Simulation summary

Cu2C3N3H5I2 (space group P-1, No. 2) was studied in r2SCAN+rVV10, where its hole effective mass at 2 degrees from the crystallographic a direction equals 1.5 m_e and its hole mass mh at 18° off the b-axis equals 8.5 m_e.

Within r2SCAN+rVV10, RuHg3O2F6 (space group P-3m1, No. 164) is found to have a conduction-band effective mass parallel to the ab plane of 24 m_e.

intermetallic ScZrVNi3 (space group R3m, No. 160) was studied in DFT (r2SCAN), where its magnetization equals 0.20 T and its spin polarisation at the Fermi level equals -15 %.

the strontium chromium niobium oxide Sr2CrNbO6 (space group C2/m, No. 12) was studied in r2SCAN+U, where its electron effective mass perpendicular to the bc plane equals 0.49 m_e, its me* along c equals 0.97 m_e and its effective electron mass in the b direction equals 0.98 m_e.

BiAgSBr2 (space group Cmcm, No. 63) was studied in r2SCAN+rVV10, where its stiffness coefficient c44 equals 17.3 GPa, its stiffness coefficient c55 equals 13.1 GPa and its stiffness coefficient c66 equals 22.0 GPa.

intermetallic Sr2Zn4In3Sn (space group P-4m2, No. 115) was studied in DFT (r2SCAN), where its λ at the reflectance dip equals 490 nm and its reflectivity at the dip equals 54 %.

the cesium strontium tin oxide Cs2SrSnO4 (space group I-4, No. 82) was studied in DFT (r2SCAN), where its Sn–O nearest-neighbor distance equals 1.97 Å, its Sr–O nearest-neighbor distance equals 2.37 Å and its Cs–O nearest-neighbor distance equals 2.98 Å.

the rubidium technetium fluoride Rb2TcF6 (space group P-3m1, No. 164) was studied in DFT (r2SCAN), where its net magnetization equals 0.0 Bohr magnetons per atom.

Ba3SrBr8 (space group I4/mmm) was studied in hybrid DFT (HSE06), where its calculated bandgap equals 5.6 eV.

Within r2SCAN+rVV10, Rh2Sr6NI3 (space group C2/m, No. 12) is found to have an EFG tensor eigenvalue Vzz for Rh of -1.36 ×10²¹ V/m², a η of the EFG at Rh of 0.16, an EFG tensor eigenvalue Vzz for N of 1.46 ×10²¹ V/m², a η of the EFG at N of 0.06, an absolute value of eQV_zz/h at the nitrogen nucleus of 0.723 MHz and a highest NQR transition frequency for N of 0.554 MHz.

the cesium lithium lead chloride CsLiPbCl6 (space group P312, No. 149) was studied in r2SCAN+rVV10, where its Li–Cl nearest-neighbor distance equals 2.55 Å, its Pb–Cl nearest-neighbor distance equals 2.55 Å and its Cs–Cl nearest-neighbor distance equals 3.42 Å.

Within r2SCAN+U, the barium yttrium plutonium oxide Ba4YPu3O12 (space group P-1, No. 2) is found to have a mean Ba Bader volume of 24.1 Å3, a mean Y Bader volume of 12.2 Å3, a mean Pu Bader volume of 15.2 Å3 and a mean O Bader volume of 14.9 Å3.

Within DFT (r2SCAN), the francium technetium oxide FrTcO4 (space group I4_1/amd, No. 141) is found to have a mean Fr Bader volume of 40.1 Å3, a mean Tc Bader volume of 11.8 Å3 and a mean O Bader volume of 19.6 Å3.

Within DFT (r2SCAN), Ti4FeIr (space group P4/mmm) is found to have a formation energy per atom of -0.4 eV/atom.

Within r2SCAN+rVV10, NbTa2Se4S2 (space group P3m1, No. 156) is found to have a Ta 5d partial density of states at the Fermi level per eV per Ta atom of 0.79, a Nb 4d partial density of states at the Fermi level per eV per Nb atom of 1.53, a Se 4p partial density of states at the Fermi level per eV per Se atom of 0.13 and a S 3p partial density of states at the Fermi level per eV per S atom of 0.16.

Within DFT (r2SCAN), Ni4La2As3P (space group P-4m2, No. 115) is found to have a V/N of 17 Å³/atom.

Within r2SCAN+rVV10, the actinium tin oxide Ac2SnO2 (space group I4/mmm, No. 139) is found to have a tin 5p occupation number per atom of 2.7, a tin 5p band centre (filled states only, valence band top at zero) of -0.76 eV, an oxygen 2p occupation number per atom of 4.5 and an oxygen 2p band centre (filled states only, valence band top at zero) of -3.58 eV.

Within r2SCAN+rVV10 shifted to the HSE06 gap, the cesium gold hydride Cs2AuH (space group Cmcm, No. 63) is found to have a n∞ of 2.38, an ε∞ of 5.67, an index of refraction n for 589 nm light of 2.44, a long-wavelength refractive-index anisotropy of 0.528, a refractive-index anisotropy at 589 nm of 0.384 and a photon energy hν at the 1 per micron onset of direct absorption of 1.34 eV.

Within DFT (r2SCAN), Rh2La3B2N3 (space group I4/mmm, No. 139) is found to have a volume-normalized absorption cross section of a small nanosphere in water (400–700 nm) of 14 μm²/μm³ and a volume-normalized absorption cross section of a small nanosphere in water (700–1350 nm) of 9.6 μm²/μm³.

Within r2SCAN+rVV10, Rb2Cd2TeSe2 (space group C2/m) is found to have an EFG tensor eigenvalue Vzz for Te of 46.9 ×10²¹ V/m², a η of the EFG at Te of 0.42, an EFG tensor eigenvalue Vzz for Se of 7.82 ×10²¹ V/m² and a η of the EFG at Se of 0.69.

Within r2SCAN+rVV10, the rubidium silver strontium chloride RbAgSrCl4 (space group P2_1/m, No. 11) is found to have an EFG tensor eigenvalue Vzz for Sr of 4.76 ×10²¹ V/m², a η of the EFG at Sr of 0.81, an absolute value of eQV_zz/h at the strontium nucleus of 35.1 MHz and a highest NQR transition frequency for Sr of 5.52 MHz.

Within DFT (r2SCAN), the lanthanum iridium gallium silicide La2Ir4GaSi3 (space group P-4m2, No. 115) is found to have an EFG tensor eigenvalue Vzz for La of 6.21 ×10²¹ V/m², a η of the EFG at La of 0.33, an absolute value of eQV_zz/h at the lanthanum nucleus of 30.9 MHz, a highest NQR transition frequency for La of 6.55 MHz, an EFG tensor eigenvalue Vzz for Ga of -2.44 ×10²¹ V/m² and a η of the EFG at Ga of 0.00.

BaSrBiAt (space group R3m) was studied in r2SCAN shifted to the HSE06 gap with spin–orbit coupling, where its n∞ equals 2.76, its ε∞ equals 7.64, its index of refraction n for 589 nm light equals 2.92, its long-wavelength refractive-index anisotropy equals 0.046, its refractive-index anisotropy at 589 nm equals 0.437 and its photon energy hν at the 1 per micron onset of direct absorption equals 1.12 eV.

löllingite (FeAs2) was studied in DFT (r2SCAN), where its stiffness coefficient c11 equals 338 GPa, its stiffness coefficient c12 equals 68.8 GPa, its stiffness coefficient c13 equals 99.6 GPa, its stiffness coefficient c22 equals 368 GPa, its stiffness coefficient c23 equals 32.7 GPa and its stiffness coefficient c33 equals 262 GPa.